First-principles data

Crystal; Space group; Theory; Calculated band gap [eV]
orthorhombic TaHfLaO6; Pna2_1; evGW0; 6.76
orthorhombic Pd7Fe2; Fmmm; r²SCAN; 0.00
chalcopyrite-type CuPN2; -; HSE06+D3; 3.29
monoclinic Ce2SrO4; Cc; HSE; 3.37